Computed values

r²SCAN, for the best-conducting or the mean polarisation run on Ge1 H2 K2 [P-1, No. 2] finished: lowest plasmon resonance energy (max-conductivity or avg. polarization) = 1.68 eV
r²SCAN run on AgInS2 [P3m1] finished: crystal density = 5.49 g/cm^3, formation energy with respect to competing phases = 30 meV atom⁻¹, cohesive energy E_c = 3.34 eV/atom; vs measured: AgInS2 (chalcopyrite, I-42d): density 5 g/cm³ (low-temperature form)
DFT-LDA run on S3 Th2 [Pnma, No. 62] finished: TDDFT reflectance at 58.4 nm = 7.4 %, TDDFT reflectance at 30.4 nm = 1.14 %, inverse absorption coefficient α⁻¹ at 58.4 nm from time-dependent density functional theory = 10.8 nm, inverse absorption coefficient α⁻¹ at 30.4 nm from time-dependent density functional theory = 32.5 nm
HSE run on Ga5 In1 N6 [P-4m2, No. 115] finished: magnetic moment per atom = 0.00 μ_B/atom